Computed values

ScAl2N3 (Immm) by r²SCAN -> density 4.16 g/cm^3, ΔE vs. competing phases 235 meV per atom, cohesive energy E_c 5.84 eV/atom
Th2Te3 (I4/mmm) by rev-vdW-DF2 -> density 9.36 g/cm^3, ΔE vs. competing phases 104 meV per atom, DOS at the Fermi level 0.84 per eV per atom